Computed values

When the loss of one O atom from adsorbed MoOCl4 to the Mo(321) surface, leaving MoCl4* and O*, at a silicon precoverage of 5.4 atoms per nm² (in-plane cell area 1.11 nm²) is calculated with RPBE//rev-vdW-DF2 (remark: it may split as it lands; the barrier may be too high, as the path starts above the reactants' lowest state; further bonds break past the saddle), the activation barrier from the adsorbed reactant is 0.57 eV. When the reaction Al(CH3)3* → Al(CH3)2* + CH3* on Al/Sc-terminated Al3Sc(111) precovered with 8.6 Cl per nm² (1.16 nm² cell) is calculated with harmonic transition-state theory on r2SCAN+rVV10//rev-vdW-DF2 (remark: the same calculation in rev-vdW-DF2 missed its lab check on clean surfaces' barriers; the layer rearranges into a higher form than its reference, and a lower one may exist), the log10 of the backward rate constant in s⁻¹ (300 °C, per site at unit coverages) is -2.2. When the reaction Co(EtCp)2(g) + 14 NH3(g) → Co(s) + 14 HCN(g) + 23 H2(g) is calculated with ωB97M-V with measured sublimation enthalpies (remark: this method missed its lab check), the reaction enthalpy at 298 K is 25.46 eV. We ran r2SCAN+rVV10 on an isolated Bi adatom on O-covered W(110) (0.5 ML O in threefold hollows, 2×1 structure) (not reacted with the substrate) (remark: this method missed its lab check) and found that its binding energy against the free atom (positive if bound) is 3.01 eV. When a Zn dopant on an In site (Zn_In) in cubic InAl3As4 [P-43m] (ordered structure, atoms exchanged with the bulk elements) is calculated with HSE (remark: not checked against measurements), the formation energy with Fermi level in mid gap is 0.10 eV, the most stable charge with Fermi level in mid gap is -1 e and the formation energy with Fermi level at valence band top (charge -1) is 1.18 eV. When the surface step Ir(CH2CHCH2)2* + O* → Ir(CH2CHCH2)* + CH2CH(CH2)O* on the (100) face of iridium is calculated with rev-vdW-DF2 (remark: this method puts whole depositions too far uphill), the reaction energy (each species adsorbed separately) is -0.01 eV. When Zr migration by the vacancy mechanism in HfB2 [P6/mmm] (on Hf's site, paired with a vacancy of Hf) is calculated with PBEsol on r2SCAN geometries (remark: the same calculation in r2SCAN missed its lab check; may not be converged with the cell's size), the activation energy of diffusion at a fixed vacancy concentration is 6.74 eV. We ran PBEsol ΔSCF on r2SCAN geometries on Hf on Al's site next to O on N's site in wurtzite AlN [P63mc] (charge 0, atom: O with 3 Al at 1.79 to 2.03 Å and 1 Hf at 2.11 Å, part of the defect) (remark: such values missed their lab check) and found that its core-level O 1s binding-energy shift (relative to O on N's site at charge +1) is -2.09 eV. When gaseous La(NH2)2 (name: diamidolanthanum) is calculated with G0W0@ωB97X-D3(BJ)//ωB97X-D3(BJ) (remark: not checked against measurements), the binding energy of occupied level 7 (counted from the highest, with levels of like energy grouped) is 23.8 eV, the binding energy of occupied level 8 (counted from the highest, with levels of like energy grouped) is 24.3 eV, the binding energy of occupied level 9 (counted from the highest, with levels of like energy grouped) is 25.4 eV and the binding energy of occupied level 10 (counted from the highest, with levels of like energy grouped) is 26.2 eV. We ran HSE06-D3(BJ)//r2SCAN+rVV10 on the reaction N-H* + N-Zr(NMe2)3* → (N)2Zr(NMe2)2* + HNMe2 (later ligand exchange; following N-H* + Zr(NMe2)4 → N-Zr(NMe2)3* + HNMe2; the grafted Zr is bonded to one NH and one NH2 of the surface) on β-Si3N4(0001) surface with 6.0 NH2/nm² and 6.0 NH/nm² (in-plane supercell area of 1.50 nm²) (remark: not checked against measurements; may be largely strain) and found that its reaction energy (to the separated products) is 0.67 eV, its reaction energy (to the adsorbed products, before desorption) is 0.01 eV and its desorption energy of the gaseous product is 0.66 eV. When a F dopant on an O site next to a F dopant on an O site (F_O–F_O) in sinoite (Si2N2O) (spin-1/2 center with charge -1, near-Cs symmetry) is calculated with PBEsol on HSE06 geometries (remark: this charge is never the stable one), the net spin on all the F atoms is 0.17 electrons, the net spin on all the N atoms is 0.22 electrons, the net spin on all the O atoms is 0.01 electrons and the net spin on all the Si atoms is 0.59 electrons. We ran ωB97X-D3(BJ) on the entrance-channel complex of the gas-phase Pt(NH2)F5 + NH3 → Pt(NH2)2F4 + HF protolysis (total spin 1) and found that its entropy at 298 K and 1 bar relative to the separated reactants is -135.7 J/(mol K), its F-N distance (additional bond between the two reactants) is 2.18 Å, its F-N Mayer bond order (additional bond between the two reactants) is 0.25, its total Hirshfeld charge on the first reactant's atoms is -0.49 e and its net spin population on the first reactant's atoms is 1.18. We ran rev-vdW-DF2 on an ordered monolayer of the phosphonic acid C7H9O3P (R-PO(OH)2 → RPO3H* + ½ H2, R = benzyl) on clean TiN(100) surface (molecular coverage 3.2 nm⁻², 2 per periodic cell) (remark: this kind of calculation missed its lab check) and found that its monolayer thickness (from the uncoated surface's top atom to the molecules', not counting H) is 7.2 Å. We ran HSE06 ΔSCF on r2SCAN+rVV10 geometries on a surface Al atom (bonded to 4 O; 2.4 Å below the adsorbate-free surface's top heavy atom) beside reacted ZnEt2 (split into C2H5Zn (on O) and C2H5 (on Al)) on bare amorphous Al2O3 (coverage 0.90 per nm²) (remark: its lab check passed, but had no case like this; one small patch, and a learned potential made the glass; its calibration, in a metal, may not carry over; other products may be lower) and found that its core-level Al 2p3/2 binding energy (from the vacuum level of the adsorbate-free surface, calibrated to one measured line) is 80.36 eV. When the reaction SiH3SiH2* → SiH3* + SiH2* on Si/Ti-terminated Ti5Si3(0001) is calculated with r2SCAN+rVV10//rev-vdW-DF2 (remark: not checked against measurements; run without spin, with rev-vdW-DF2's change with spin added; the program warned about an electronic state), the reaction energy (each species adsorbed separately) is -1.01 eV. We ran HSE06 on r2SCAN geometries on an O atom (bonded to 3 Ga; 3.60 Å from the defect) at an O vacancy (charge +2; the missing O was bonded to 1 In and 2 Ga; nearest metals In at 2.3 Å, Ga at 2.5 Å, Ga at 2.9 Å, Ga at 3.1 Å and Ga at 3.3 Å) in a-InGaO (In:Ga = 1:5) (remark: such values missed their lab check; a learned potential made the glass; includes a lasting rearrangement of the glass) and found that its quadrupole coupling C_Q of ¹⁷O is 6.24 MHz.